Calculations on ordered Hf0.5Ti0.5Se1.75Te0.25 in Pm with DFT (LDA) yield a density of states within about 0.4 eV of the Fermi energy of 0.350 states/eV per atom.

Calculations on CoRhW2 in I4/mmm with HSEsol yield a density of states within about 0.4 eV of the Fermi energy of 0.375 states/eV per atom.

With r2SCAN+SOC, we obtain for Li3Au4 in Immm a density of states within about 0.4 eV of the Fermi energy of 0.238 states/eV per atom.

Calculations on Si substituting for Rh in WRh3 in P63/mmc (1 in 18) with r2SCAN+rVV10 yield a density of states within about 0.4 eV of the Fermi energy of 0.681 states/eV per atom.

Calculations on a neutral antimony-site vacancy in RhZr6Sb2 in P31m (27 atoms per supercell) with DFT (r2SCAN) yield a density of states within about 0.4 eV of the Fermi energy of 0.899 states/eV per atom.

With DFT (r2SCAN), we obtain for substitutional arsenic on the sulfur site in Rh2CoS4 in Fd-3m (doped with 6.25% arsenic) a density of states within about 0.4 eV of the Fermi energy of 0.583 states/eV per atom.

Calculations on Pt2Ta2ZrSe10 in P3m1 with HSE06+D3(BJ) yield a density of states within about 0.4 eV of the Fermi energy of 0.234 states/eV per atom.

Calculations on substitutional arsenic on the silicon site in Pd7Sr3Si2 in C2/m (substitution level 1/6) with hybrid DFT (HSE06) yield a density of states within about 0.4 eV of the Fermi energy of 0.302 states/eV per atom.

Calculations on neutral antisite cobalt on the phosphorus sublattice in CoTa4P in I422 (24 atoms per supercell) with SCAN+rVV10 yield a density of states within about 0.4 eV of the Fermi energy of 0.702 states/eV per atom.

Calculations on substitutional tantalum on the niobium site in D022 Pd3Nb in I4/mmm (substitution level 1/9) with DFT-PBEsol yield a density of states within about 0.4 eV of the Fermi energy of 0.489 states/eV per atom.

With HSE06+D3(BJ), we obtain for Zr4SnSe5Te5 in P3m1 a density of states within about 0.4 eV of the Fermi energy of 0.156 states/eV per atom.

Calculations on AlB2-type HfB2 in P6/mmm with DFT-PBEsol yield a density of states within about 0.4 eV of the Fermi energy of 0.098 states/eV per atom.

Calculations on a neutral platinum-site vacancy in Al6PtSr in P4/mmm (32 atoms per supercell) with HSE03+SOC yield a density of states within about 0.4 eV of the Fermi energy of 0.270 states/eV per atom.

Calculations on neutral antisite indium on the copper sublattice in In4CuCa in P21/m (24 atoms per supercell) with DFT (r2SCAN) yield a density of states within about 0.4 eV of the Fermi energy of 0.316 states/eV per atom.

With WC, we obtain for CuLa6Se5 in C2/m a density of states within about 0.4 eV of the Fermi energy of 0.663 states/eV per atom.

With DFT (r2SCAN), we obtain for neutral antisite palladium on the platinum sublattice in PdPtSc2 in P4/mmm (32 atoms per supercell) a density of states within about 0.4 eV of the Fermi energy of 0.609 states/eV per atom.